Relaxed structures from a DFT study of the aqueous equilibrium [Fe(H2O)6]³⁺ + C7H5O2⁻ ⇌ [Fe(C7H5O2)(H2O)5]²⁺ + H2O; ligand, in any protonation state: benzoate

They can include metastable forms and fragments. Learned potentials proposed many of the starting structures.

A dissolved species (7 C, 1 Fe, 15 H and 7 O atoms, charge +2, sextet), relaxed in B3LYP-D4 in a continuum of water:
30
pbc="F F F"
Fe 0.241 0.691 1.941
O 0.047 0.08 0.159
C -0.948 -0.227 -0.635
C -0.573 -0.698 -1.992
C -1.58 -1.087 -2.893
C -1.239 -1.53 -4.17
C 0.106 -1.584 -4.556
C 1.112 -1.197 -3.663
C 0.776 -0.756 -2.383
O -2.131 -0.128 -0.271
H -2.626 -1.041 -2.585
H -2.023 -1.833 -4.868
H 0.372 -1.93 -5.559
H 2.161 -1.239 -3.966
H 1.555 -0.452 -1.682
O 0.45 2.65 1.287
O 0.106 -1.17 2.857
O 2.287 0.35 1.942
O -1.793 0.879 2.092
O 0.454 1.545 3.837
H -2.165 0.472 1.247
H 0.849 -1.453 3.419
H 0.284 0.962 4.597
H 1.095 3.222 1.739
H 2.72 0.289 1.072
H -2.243 0.479 2.855
H 2.833 0.943 2.487
H -0.02 2.376 4.015
H 0.604 2.759 0.332
H -0.71 -1.372 3.347

A dissolved species (7 C, 1 Fe, 17 H and 8 O atoms, charge +2, sextet), relaxed in B3LYP-D4 in a continuum of water:
33
pbc="F F F"
Fe 1.807 -0.172 0.506
O -1.121 -1.857 0.591
C -1.055 -0.804 -0.062
C -2.259 -0.173 -0.665
C -3.512 -0.791 -0.52
C -4.648 -0.206 -1.08
C -4.539 0.999 -1.786
C -3.293 1.619 -1.933
C -2.154 1.036 -1.375
O 0.077 -0.183 -0.272
H -3.589 -1.73 0.031
H -5.621 -0.689 -0.967
H -5.43 1.456 -2.224
H -3.209 2.559 -2.483
H -1.18 1.514 -1.486
O 3.621 -0.116 1.515
O 2.873 -1.508 -0.833
O 0.854 0.049 2.477
O 2.468 0.954 -1.253
O 1.413 -2.219 1.128
O 1.777 1.964 1.09
H 3.602 0.119 2.459
H 4.218 -0.879 1.427
H 2.897 -2.393 -0.431
H 3.789 -1.276 -1.062
H 1.089 0.916 2.848
H 1.041 -0.604 3.171
H 2.368 0.453 -2.08
H 2 1.793 -1.403
H 0.415 -2.283 1.072
H 1.682 -2.482 2.023
H 1.037 2.468 0.71
H 2.58 2.466 0.869

A dissolved species (7 C, 1 Fe, 13 H and 6 O atoms, charge +2, sextet), relaxed in B3LYP-D4 in a continuum of water:
27
pbc="F F F"
Fe -0.353 0 2.036
O -0.049 -1.033 0.34
C 0.09 0.045 -0.358
C 0.357 0.007 -1.795
C 0.479 -1.231 -2.453
C 0.734 -1.26 -3.823
C 0.866 -0.061 -4.535
C 0.744 1.172 -3.881
C 0.491 1.211 -2.512
O -0.023 1.129 0.302
H 0.374 -2.158 -1.888
H 0.83 -2.218 -4.339
H 1.065 -0.087 -5.61
H 0.848 2.103 -4.443
H 0.394 2.164 -1.991
O 1.65 -0.066 2.494
O -0.515 1.745 3.075
O -2.39 -0.039 1.731
O -0.641 -1.374 3.499
H 2.122 -0.912 2.398
H -2.792 -0.872 1.427
H -1.518 -1.6 3.855
H -0.992 1.745 3.925
H 1.932 0.322 3.342
H 0.031 -1.592 4.167
H -0.774 2.553 2.597
H -2.96 0.306 2.441

A dissolved species (7 C, 1 Fe, 15 H and 7 O atoms, charge +2, sextet), relaxed in B3LYP-D4 in a continuum of water:
30
pbc="F F F"
Fe 0.139 0.981 1.787
O -0.069 0.275 0.036
C -0.804 -0.656 -0.515
C -0.453 -1.026 -1.909
C -1.209 -2.005 -2.577
C -0.884 -2.364 -3.884
C 0.196 -1.75 -4.531
C 0.951 -0.774 -3.87
C 0.63 -0.411 -2.562
O -1.742 -1.196 0.095
H -2.048 -2.479 -2.066
H -1.472 -3.125 -4.402
H 0.45 -2.033 -5.556
H 1.794 -0.296 -4.376
H 1.215 0.348 -2.041
O -0.87 2.749 1.383
O 1.247 -0.663 2.444
O 1.904 1.925 1.309
O -1.601 0.074 2.336
O 0.345 1.721 3.739
H -1.63 -0.414 3.176
H 2.065 -0.473 2.938
H 0.552 1.075 4.436
H -1.778 2.806 1.729
H 2.45 1.546 0.598
H -1.836 -0.554 1.579
H 2.507 2.184 2.027
H -0.38 2.273 4.08
H -0.427 3.581 1.629
H 0.757 -1.32 2.969

A dissolved species (7 C, 1 Fe, 15 H and 7 O atoms, charge +2, sextet), relaxed in B3LYP-D4 in a continuum of water:
30
pbc="F F F"
Fe 1.877 0.062 0.809
O 0.188 -0.122 -0.041
C -1.03 -0.409 0.339
C -2.083 -0.293 -0.701
C -3.416 -0.6 -0.375
C -4.413 -0.49 -1.343
C -4.087 -0.075 -2.641
C -2.761 0.23 -2.97
C -1.76 0.122 -2.004
O -1.287 -0.761 1.503
H -3.663 -0.923 0.638
H -5.448 -0.729 -1.088
H -4.87 0.011 -3.398
H -2.508 0.554 -3.982
H -0.725 0.359 -2.255
O 2.713 0.932 -0.859
O 1.101 -0.783 2.489
O 3.726 0.265 1.774
O 2.586 -1.775 0.151
O 1.456 1.974 1.535
H 3.527 1.455 -0.759
H 2.125 1.427 -1.457
H 0.101 -0.822 2.346
H 1.286 -0.379 3.354
H 3.775 0.888 2.519
H 4.164 -0.553 2.067
H 2.651 -2.477 0.822
H 3.431 -1.776 -0.334
H 1.211 2.027 2.475
H 2.132 2.659 1.387

A dissolved species (7 C, 1 Fe, 15 H and 7 O atoms, charge +2, sextet), relaxed in B3LYP-D4 in a continuum of water:
30
pbc="F F F"
Fe 1.797 -0.939 0.714
O 0.196 -0.012 -0.112
C -1.039 -0.226 0.014
C -2.02 0.641 -0.654
C -3.399 0.389 -0.53
C -4.313 1.224 -1.171
C -3.859 2.307 -1.933
C -2.487 2.56 -2.058
C -1.566 1.729 -1.421
O -1.494 -1.208 0.73
H -3.748 -0.455 0.064
H -5.384 1.03 -1.077
H -4.579 2.96 -2.433
H -2.136 3.406 -2.652
H -0.496 1.918 -1.512
O 2.903 0.608 -0.214
O 0.698 -2.238 1.477
O 3.655 -1.646 1.398
O 2.157 -2.012 -1.032
O 1.769 0.294 2.396
H 2.463 1.469 -0.314
H 3.794 0.791 0.131
H -0.712 -1.738 1.135
H 0.904 -2.671 2.322
H 3.909 -2.537 1.101
H 3.796 -1.626 2.36
H 2.956 -1.79 -1.542
H 2.122 -2.982 -0.972
H 1.582 -0.128 3.253
H 2.53 0.884 2.535

A dissolved species (7 C, 1 Fe, 13 H and 6 O atoms, charge +2, sextet), relaxed in B3LYP-D4 in a continuum of water:
27
pbc="F F F"
Fe -0.424 -0.012 2.024
O -0.081 -1.037 0.331
C 0.054 0.044 -0.364
C 0.336 0.011 -1.798
C 0.481 -1.223 -2.458
C 0.748 -1.247 -3.825
C 0.869 -0.044 -4.534
C 0.724 1.186 -3.879
C 0.459 1.218 -2.512
O -0.079 1.126 0.296
H 0.385 -2.153 -1.894
H 0.862 -2.202 -4.342
H 1.077 -0.066 -5.607
H 0.819 2.119 -4.438
H 0.344 2.17 -1.99
O 1.577 -0.085 2.501
O -0.627 1.739 3.045
O -2.455 -0.05 1.7
O -0.729 -1.392 3.482
H 2.048 -0.929 2.381
H -2.861 -0.891 1.422
H -1.609 -1.57 3.857
H -0.486 1.747 4.008
H 1.853 0.273 3.364
H -0.06 -1.594 4.16
H -0.195 2.534 2.683
H -3.03 0.327 2.389

A dissolved species (7 C, 1 Fe, 15 H and 7 O atoms, charge +2, sextet), relaxed in B3LYP-D4 in a continuum of water:
30
pbc="F F F"
Fe 1.733 -0.893 0.596
O 0.131 -0.076 -0.018
C -1.143 -0.226 0.234
C -2.059 0.713 -0.463
C -3.443 0.629 -0.233
C -4.312 1.503 -0.886
C -3.805 2.463 -1.772
C -2.427 2.549 -2.003
C -1.554 1.678 -1.351
O -1.562 -1.105 1.007
H -3.831 -0.122 0.457
H -5.387 1.437 -0.706
H -4.487 3.146 -2.284
H -2.033 3.298 -2.694
H -0.48 1.741 -1.527
O 2.863 0.535 -0.364
O 0.652 -2.327 1.556
O 3.498 -1.79 1.293
O 1.898 -2.163 -1.043
O 1.825 0.229 2.346
H 3.79 0.338 -0.583
H 2.476 0.996 -1.129
H -0.307 -2.01 1.516
H 0.876 -2.536 2.479
H 4.098 -1.254 1.841
H 4.054 -2.263 0.65
H 1.854 -3.117 -0.852
H 2.672 -2.033 -1.62
H 1.907 -0.268 3.178
H 2.504 0.927 2.374

A dissolved species with 12 outer waters (7 C, 1 Fe, 39 H and 19 O atoms, charge +2, sextet), relaxed in B3LYP-D4 in a continuum of water:
66
pbc="F F F"
Fe -0.41 0.195 0.444
O -0.494 -0.486 -1.393
C -1.448 -0.84 -2.193
C -1.034 -1.354 -3.532
C -2.01 -1.785 -4.445
C -1.632 -2.269 -5.698
C -0.277 -2.324 -6.049
C 0.699 -1.894 -5.143
C 0.324 -1.411 -3.888
O -2.656 -0.763 -1.886
H -3.064 -1.74 -4.168
H -2.395 -2.604 -6.405
H 0.018 -2.702 -7.031
H 1.757 -1.935 -5.415
H 1.08 -1.074 -3.182
O -0.32 2.128 -0.325
O -0.415 -1.716 1.19
O 1.626 0.149 0.422
O -2.477 0.32 0.474
O -0.429 0.949 2.317
H -2.769 -0.108 -0.386
H 0.491 -2.137 1.24
H -0.161 0.459 3.143
H 0.199 2.762 0.237
H 2.089 0.23 -0.457
H -2.949 -0.133 1.243
H 2.089 0.766 1.055
H -0.81 1.836 2.562
H 0.082 2.139 -1.231
H -0.869 -1.903 2.056
O 0.788 1.98 -2.817
H 0.186 1.511 -3.418
H 1.007 2.81 -3.271
O -3.37 2.939 0.957
H -3.302 3.487 0.16
H -3.071 2.044 0.678
O 0.956 3.724 1.45
H 1.227 4.626 1.222
H 0.157 3.81 2.023
O -3.697 -0.814 2.498
H -2.99 -1.286 3
H -4.042 -0.141 3.105
O 2.805 0.309 -1.953
H 2.169 0.925 -2.39
H 3.665 0.756 -1.963
O 2.743 -0.918 3.337
H 2.847 -0.028 2.949
H 2.565 -1.514 2.576
O 2.782 1.79 2.175
H 2.184 2.561 2.018
H 3.667 2.092 1.917
O 0.352 -0.446 4.446
H 0.449 0.004 5.298
H 1.273 -0.677 4.135
O -1.409 3.382 2.752
H -2.186 3.338 2.131
H -1.755 3.642 3.619
O -1.56 -2.116 3.578
H -1.576 -3.006 3.962
H -0.889 -1.595 4.086
O 2.048 -2.728 1.271
H 2.353 -2.645 0.329
H 2.135 -3.667 1.496
O 2.776 -2.469 -1.354
H 2.772 -1.532 -1.643
H 2.11 -2.899 -1.912

A dissolved species with 12 outer waters (7 C, 1 Fe, 39 H and 19 O atoms, charge +2, sextet), relaxed in B3LYP-D4 in a continuum of water:
66
pbc="F F F"
Fe 0.347 0.258 -0.087
O -1.269 1.383 -0.791
C -2.499 1.169 -0.668
C -3.485 2.122 -1.217
C -4.864 1.872 -1.098
C -5.781 2.783 -1.62
C -5.329 3.943 -2.261
C -3.956 4.194 -2.382
C -3.034 3.287 -1.862
O -2.954 0.117 -0.059
H -5.212 0.966 -0.601
H -6.852 2.589 -1.529
H -6.05 4.655 -2.669
H -3.606 5.099 -2.883
H -1.963 3.473 -1.951
O 1.486 1.852 -0.871
O -0.904 -1.072 0.567
O 2.04 -0.645 0.585
O 0.535 -0.581 -1.922
O 0.263 1.395 1.624
H 1.258 2.718 -0.497
H 2.489 1.767 -0.809
H -2.115 -0.485 0.279
H -0.828 -1.277 1.531
H 2.434 -1.39 0.038
H 2.074 -0.917 1.543
H 1.175 -0.184 -2.588
H 0.594 -1.572 -2.02
H -0.484 1.251 2.264
H 1.097 1.49 2.169
O -1.246 -3.602 -0.38
H -1.168 -2.67 -0.048
H -2.129 -3.657 -0.776
O -0.656 -1.494 3.28
H -1.151 -2.188 3.741
H -1.081 -0.634 3.524
O 2.027 -1.218 3.191
H 2.527 -1.96 3.563
H 1.067 -1.409 3.35
O 2.262 0.319 -3.696
H 3.109 0.015 -3.285
H 2.313 1.287 -3.695
O 2.417 1.505 3.179
H 2.442 0.529 3.314
H 3.231 1.714 2.696
O -4.186 0.909 2.424
H -4.756 0.243 2.838
H -3.983 0.553 1.538
O 3.089 -2.548 -0.901
H 3.555 -3.277 -0.425
H 2.323 -2.95 -1.374
O 0.75 -3.242 -2.126
H 0.606 -3.638 -2.998
H -0.016 -3.517 -1.551
O 4.399 -0.64 -2.29
H 5.234 -0.941 -2.679
H 4.006 -1.419 -1.818
O -1.682 0.994 3.444
H -1.65 1.577 4.217
H -2.625 0.994 3.128
O 4.103 1.62 -0.788
H 4.306 0.789 -1.286
H 4.414 1.458 0.116
O 4.43 -4.553 0.4
H 5.213 -4.223 0.869
H 3.9 -4.987 1.087
